Simulation summary

formula; space group; case; theory; remark; result
Zn-doped GaAs (10^17 cm⁻³) grown at 550 °C with an anion share of 0.3; -; -; HSE (33% exact exchange) with PBEsol spin-orbit shift; -; acceptor level above the valence band maximum 0.0236 eV
AlN: AlN with 1 C, 1 Si and 2 H added, and 1 Al and 1 N removed, structure 0dec74; -; -; our DFT code (PBEsol); -; energy relative to the initial configuration -1.06 eV
Si: the Si(001) surface with 3 Cl added and 2 Si removed, structure 6e4785; -; -; our DFT code (PBEsol); -; energy relative to the initial configuration -0.19 eV
Tl impurity in Cu at 500 °C and +0.4 GPa; -; -; our DFT code (LDA); positive pressure is hydrostatic tension; "solute–vacancy exchange barrier 0.315 eV; ΔV_rel(solute) 11.8 Å^3; attempt frequency (ν*) 2.20 THz; log10 of the impurity diffusion coefficient in cm² s⁻¹ -13.23"
hexagonal Ba₂Pt₂H; P-6m2; -; r²SCAN; -; "mass density 8.18 g/cm³; formation energy with respect to competing phases 45 meV per atom; atomisation energy per atom 4.33 eV/atom; DOS at the Fermi level 0.40 per eV per atom"
In2PSb at −2% strain; -; -; VASP (HSE06, coarse mesh); -; "log10(direct Auger coefficient C_n) -27.45 cm⁶/s; log₁₀ C_p (direct Auger) -26.14 cm⁶/s; lowest X- or L-valley energy relative to the Γ conduction-band minimum 0.553 eV"
Ge on strained SiGe (ε = −1%); -; -; VASP (LAK); positive if it keeps its carrier in the second material; "ΔE_v -0.534 eV; ΔE_c 0.239 eV"
annealed Zn-doped Si (Zn content 10^16.9 cm⁻³, growth temperature 1100 °C, hydrogen pressure during growth 10^−2 bar, annealing temperature 675 °C); -; -; VASP (PBEsol with hybrid band edges); in holes, at the solubility limit; log10 doping limit (cm⁻³) 16.57
cubic YPd₂Sn; Fm-3m; -; r²SCAN; -; total magnetic moment per atom 0.0 μB per atom
Ba defect in Ga₂₄In₁₂N₃₆ (layer thickness 30 nm); -; -; HSE06 with charge correction; -; defect energy level relative to the valence band maximum 1.072 eV
monoclinic Ag₂Au₃S₅; C2/m; -; r²SCAN; -; "mass density 7.46 g/cm³; formation energy with respect to competing phases 4 meV per atom; atomisation energy per atom 3.20 eV/atom"
cubic CaPaRu₂; Fm-3m; (311) facet; r²SCAN; -; surface formation energy 0.8 J m⁻²
monoclinic Lu₃InTe₅; P2₁/m; -; r2SCAN+rVV10; -; total magnetic moment per atom 0.0 μB per atom
rhombohedral ZrTaC₂; R-3m; -; r²SCAN; -; "mass density 10.26 g/cm³; formation energy with respect to competing phases -18 meV per atom; atomisation energy per atom 8.12 eV/atom; DOS at the Fermi level 0.27 per eV per atom"
Ti2Be2C3; R-3m; -; r²SCAN; -; "mass density 4.08 g/cm³; formation energy with respect to competing phases 9 meV per atom; atomisation energy per atom 6.36 eV/atom; DOS at the Fermi level 0.11 per eV per atom"
hexagonal Ca₂Mg₂CuP₃; P-6m2; -; r2SCAN+rVV10; -; E_form -0.9 eV/atom